Task: estimate the r²SCAN+D3(BJ) result for AuBiBr4 [Cmmm] (remark: doubtful).
Answer: hole conductivity effective mass (directional harmonic mean) 0.997 m0

Q: What does DFT (PBE) give for In2Ga5P7 [R3m]?
A: The hole conductivity effective mass (directional harmonic mean) is 0.209 m0.

Task: estimate the DFT-LDA result for IrHf2NbO8 [Cmm2].
Answer: hole conductivity effective mass (directional harmonic mean) 1.373 m0

Q: What does DFT-LDA give for ordered Ge0.5Si0.5O2 [C2] ((001) biaxial strain, ε_∥ = +1.6%, ε_⊥ = 0) (remark: doubtful)?
A: The hole conductivity effective mass (directional harmonic mean) is 3.247 m0.

Task: estimate the DFT (PBEsol) result for cubic Li3Bi (-2.25% axial strain in the [111] direction).
Answer: hole conductivity effective mass (directional harmonic mean) 0.185 m0, strain energy per atom 3.090 meV per atom and tension-positive uniaxial stress -2.173 GPa

Q: What does DFT-LDA give for Mg2ZnO3 [P-3m1] (+3% uniaxial strain along [0001])?
A: The hole conductivity effective mass (directional harmonic mean) is 1.049 m0.

Q: What does DFT (PBE) give for β-Si3N4 [P6_3/m] (+1.5% biaxial strain parallel to (0001))?
A: The hole conductivity effective mass (directional harmonic mean) is 1.134 m0, the strain energy per atom is 7.776 meV per atom and the mean in-plane normal stress in the tension-positive convention is 7.862 GPa.

Q: What does DFT (PBEsol) give for Li2CaI4 [P-42m] (remark: doubtful)?
A: The hole conductivity effective mass (directional harmonic mean) is 1.449 m0.

Task: estimate the r2SCAN meta-GGA result for Ca2LaRuO6 [R-3] (remark: not the ground state; doubtful).
Answer: hole conductivity effective mass (directional harmonic mean) 2.571 m0

Q: What does GFN1-xTB (tight binding) give for SnSi6C7 [I-4m2]?
A: The hole conductivity effective mass (directional harmonic mean) is 1.008 m0.

Task: estimate the DFT-LDA result for NaLiTaVO6 [R3].
Answer: hole conductivity effective mass (directional harmonic mean) 2.616 m0

Task: estimate the DFT (PBEsol) result for ordered Cd0.5Zn0.5S [Cm] (sheared by +1.8% between the [100] and [010] axes).
Answer: hole conductivity effective mass (directional harmonic mean) 0.383 m0, strain energy per atom 0.468 meV per atom and shearing stress (τ) 0.375 GPa

Q: What does PBEsol+D3 give for In2PBr [R3m]?
A: The hole conductivity effective mass (directional harmonic mean) is 0.555 m0.

Task: estimate the r2SCAN meta-GGA result for SiO2 [Pccn] (+3% biaxial strain parallel to (100)).
Answer: hole conductivity effective mass (directional harmonic mean) 2.724 m0 and mean in-plane normal stress in the tension-positive convention 6.428 GPa

Task: estimate the r2SCAN meta-GGA result for InGa5N6 [Cm] (on the lattice of InAl5N6).
Answer: hole conductivity effective mass (directional harmonic mean) 0.556 m0

Task: estimate the r2SCAN meta-GGA result for K2SnF6 [P-3] (remark: doubtful).
Answer: hole conductivity effective mass (directional harmonic mean) 6.544 m0